Crystal, Symmetry, System, Method, Remark, Result, measured
Pb4MgS3Se2, I4mm, -, SCAN+rVV10, -, calculated smallest direct gap 0.951 eV, -
spinel CdIn2O4, Fd-3m, at 4 GPa, DD-r2SCANH, -, calculated smallest direct gap 3.380 eV, -
stannite Cu2HgSiTe4, I-42m, -, r2SCAN50, -, calculated smallest direct gap 3.001 eV, -
ordered CuI0.75Cl0.25, "P-43m, cubic", -, optB88-vdW, -, calculated smallest direct gap 0.967 eV, -
Ge2C3, C2/m, -, LDA, -, calculated smallest direct gap 0.759 eV, -
SrMg2P2O8, "R-3, rhombohedral", -, B1WC, -, calculated smallest direct gap 7.100 eV, -
Cd5OTe4, "I-4m2, tetragonal", -, SCAN, -, calculated smallest direct gap 0.661 eV, -
Sn6Te5Se, "C2/m, monoclinic", -, B1WC, -, calculated smallest direct gap 0.198 eV, -
Ca3In2O6, "I4/mmm, tetragonal", under 12 GPa, r2SCAN-L, -, calculated smallest direct gap 2.367 eV, -
RbMnSb, "P4/nmm, tetragonal", -, rev-vdW-DF2+SOC, -, calculated smallest direct gap 0.633 eV, -
Bi2O2Te, "I4/mmm, tetragonal", -, HSE06, -, calculated smallest direct gap 1.722 eV, -
Rb2InAsBr6, R-3, -, SCAN, -, calculated smallest direct gap 0.423 eV, -
Al2SiO5, "Pnnm, orthorhombic", "+1.8% shear, axes [100] and [001]", HSE06, -, calculated smallest direct gap 6.828 eV, "unstrained Al2SiO5 (andalusite, Pnnm): band gap = 9.2 eV (300 K, normal-incidence specular reflectance)"
ordered Sr0.8Ca0.2S, "I4/mmm, tetragonal", -, DD-PBE0, -, calculated smallest direct gap 3.916 eV, -
YBiO4, I41/amd, -, DD-r2SCANH, -, calculated smallest direct gap 2.845 eV, -
Sr2ScTaO6, "P4/mmm, tetragonal", using the Ba2ScTaO6 cell parameters, HSE03, -, calculated smallest direct gap 2.702 eV, -
21H-SiC, -, "biaxially strained by +2% in the (0001) plane, cell otherwise fixed", DD-r2SCANH, -, calculated smallest direct gap 4.029 eV, "unstrained SiC (cubic, F-43m): smallest direct gap = 6.0 eV (300 K)"
LaAsO3, R3m, -, LDA, doubtful: it relaxed to a cell whose proportions differ from the given one's by over 8%, calculated smallest direct gap 4.019 eV, -
CCl2F2, "Fdd2, orthorhombic", under 3 GPa, r2SCAN+D3(BJ), -, calculated smallest direct gap 6.066 eV, -
BI3, P63/m, at 2 GPa, HSE06+D3, -, calculated smallest direct gap 3.474 eV; hole mass (harmonic mean over directions) 1.206 m_e, -
PbCd4Se5, "Imm2, orthorhombic", "uniaxial ε_[001] = -4.5%, ε⊥ = 0", HSE06, -, "calculated smallest direct gap 2.286 eV; energy relative to the unstrained cell 11.51 meV/atom; uniaxial stress, positive in tension -2.451 GPa", -
CdSiCl6, "R-3, rhombohedral", -, r2SCAN, -, calculated smallest direct gap 3.020 eV, -
NaBaTiBiO6, "F-43m, cubic", "biaxial ε∥ = +0.5%, (001) plane", SCAN+rVV10, -, calculated smallest direct gap 1.099 eV, -
SbVO4, "Cmc21, orthorhombic", using the SbNbO4 cell parameters, mBJ, -, calculated smallest direct gap 2.404 eV, -